Simulation summary

[rVV10] Na2MoBr6 [R-3]: density of states within about 0.2 eV of the Fermi level = 0.604 states/eV per atom, spin polarisation near the Fermi level = 100 %, shear modulus (Hill average) = 8.58 GPa, Young's modulus (Hill average) = 22.24 GPa, elastic constant C11 = 33.02 GPa, elastic constant C12 = 14.46 GPa
[DFT-r2SCAN] Li6TePo2 [Immm]: hole mass (harmonic mean over directions) = 0.428 m_e, highest zone-centre vibration of the computed cell = 349.1 cm⁻¹
[DFT-HSE06] NbRh2Pt [P4/mmm]: density of states within about 0.2 eV of the Fermi level = 0.560 states/eV per atom, mean Fermi velocity = 4.324 10⁵ m/s
[PET-OMat-S (machine-learned potential)] Sr4Ag2N [I4/mmm]: formation energy = -0.4 eV/atom